Simulation summary

[PBEsol on HSE06 geometries] monoclinic zirconium oxide, Ga_Zr–Ga_Zr pair, charge -1, spin 1/2, about C1 symmetry, nucleus: Zr with 7 O at 2.03 to 2.29 Å, 2.2 Å from the atom with the most spin (remark: this charge is never the stable one; the isotropic part lacks core polarization): b(⁹¹Zr) (axial hf coupling, A∥ = a + 2b) = -1.33 MHz